Calculated properties

r2SCAN run on rhombohedral AlRu3Sc4 (space group R-3m) finished: mean Sc Bader volume = 10.4 Å3, mean Ru Bader volume = 24.6 Å3, mean Al Bader volume = 19.7 Å3
r2SCAN+rVV10 shifted to the HSE06 gap run on rhombohedral InLaTe2 (space group R3m) finished: calculated energy difference ΔE (absorption onset minus band gap) = 1.08 eV, photon energy at which the direct absorption coefficient reaches 10 μm⁻¹ = 1.96 eV, direct-transition absorption coefficient α(589 nm) = 15 per μm, maximum theoretical PV efficiency for a 0.5-micrometer-thick absorber (direct absorption only) = 7.7 %
r2SCAN run on monoclinic InCuSr (space group C2/m) finished: DOS(E_F) = 0.57 per eV per atom
r2SCAN run on tetragonal CuMn3Ti4 (space group P4/mmm) finished: average volume per atom = 13.8 Å^3/atom
r2SCAN+U run on rhombohedral Sc2NiBiO6 (space group R3) finished: magnetic moment per atom = 0.00 μB per atom
r2SCAN run on rhombohedral SnIrHf6 (space group R-3) finished: interband ε_2 averaged over 800–2500 nm = 43
HSE06 run on Na3Y(BO3)2 (space group P21/c) finished: calculated E_g^dir = 5.57 eV, calculated band-gap energy (incl. SOC) = 5.57 eV
r2SCAN run on tetragonal Sn3AuPt4Sr2 (space group P-4m2) finished: nearest-neighbour Pt–Sn distance = 2.60 Å, nearest-neighbour Pt–Au distance = 2.72 Å, nearest-neighbour Sr–Pt distance = 3.45 Å